Computed values

With PBE, we obtain for Cu2PbGeSe4 in I-4, no. 82 (-4.5% biaxial strain in (001), no Poisson relaxation) an average nearest-neighbor distance ⟨d_NN⟩ of 2.454 Å, a minimum first-shell distance around Cu of 2.393 Å and a longest center-to-vertex distance in the Cu coordination polyhedron of 2.405 Å.

Calculations on RbZn4As3 in P4/mmm, no. 123 (+1.5% biaxial strain in (001), no Poisson relaxation) with PBE yield an average nearest-neighbor distance ⟨d_NN⟩ of 2.710 Å, a minimum first-shell distance around Zn of 2.537 Å and a longest center-to-vertex distance in the Zn coordination polyhedron of 2.688 Å.

With PBEsol, we obtain for Li7VAs4 in C2/c, no. 15 (shear strain of +3.6% between the [100] and [010] directions) an average nearest-neighbor distance ⟨d_NN⟩ of 2.481 Å, a minimum first-shell distance around Li of 2.517 Å and a longest center-to-vertex distance in the Li coordination polyhedron of 3.101 Å.

Calculations on a sheet of Sb2TaNbS8 (+0.5% biaxial strain in its plane) with PBE yield an average nearest-neighbor distance ⟨d_NN⟩ of 2.503 Å, a vertical distance between the top and bottom atoms of 2.882 Å, a minimum first-shell distance around Ta of 2.447 Å and a longest center-to-vertex distance in the Ta coordination polyhedron of 2.504 Å.

With PBE, we obtain for smithsonite (ZnCO3) in R-3c, no. 167 (+3% biaxial strain in (10-10), no Poisson relaxation) an average nearest-neighbor distance ⟨d_NN⟩ of 1.470 Å, a minimum first-shell distance around Zn of 2.149 Å and a longest center-to-vertex distance in the Zn coordination polyhedron of 2.241 Å.

With PBE, we obtain for Pt2GeSi in P21/m (+3.38% shear strain between [010] and [001]) an average nearest-neighbor distance ⟨d_NN⟩ of 2.452 Å, a minimum first-shell distance around Ge of 2.533 Å and a longest center-to-vertex distance in the Ge coordination polyhedron of 3.069 Å.

With PBE, we obtain for a two-dimensional (2D) nanosheet of WHfTe4 (keeping the WMoTe4 lattice) an average nearest-neighbor distance ⟨d_NN⟩ of 2.778 Å, a vertical distance between the top and bottom atoms of 4.043 Å and a mean distance between the hafnium site and the 6 closest atoms of 2.861 Å.

Calculations on Zr5Sn3O in P6_3/mcm, no. 193 (shear strain of +2.25% between the [0001] and [1-100] directions) with r²SCAN yield an average nearest-neighbor distance ⟨d_NN⟩ of 2.676 Å, a minimum first-shell distance around Sn of 2.927 Å and a longest center-to-vertex distance in the Sn coordination polyhedron of 3.728 Å.

With PBEsol, we obtain for Cu6FeGeS8 in F-43m, no. 216 (-2.4% biaxial strain in (001), no Poisson relaxation) an average nearest-neighbor distance ⟨d_NN⟩ of 2.191 Å, a minimum first-shell distance around Fe of 2.140 Å and a longest center-to-vertex distance in the Fe coordination polyhedron of 2.140 Å.

Calculations on CoWP in Pnma, no. 62 (shear strain of +3.6% between the [010] and [001] directions) with r²SCAN yield an average nearest-neighbor distance ⟨d_NN⟩ of 2.232 Å, a minimum first-shell distance around Co of 2.168 Å and a longest center-to-vertex distance in the Co coordination polyhedron of 2.358 Å.

Calculations on Cu2InGaTe4 in I-4 with PBEsol yield an average nearest-neighbor distance ⟨d_NN⟩ of 2.594 Å, a unit-cell parameter a of 6.085 Å, a lattice constant c of 12.19 Å and a mean distance between the tellurium site and the 4 closest atoms of 2.640 Å.

With rVV10, we obtain for ReTiMo2Te8 in Pmm2, no. 25 (shear strain of +2.25% between the [100] and [010] directions) an average nearest-neighbor distance ⟨d_NN⟩ of 2.757 Å, a minimum first-shell distance around Re of 2.737 Å and a longest center-to-vertex distance in the Re coordination polyhedron of 2.750 Å.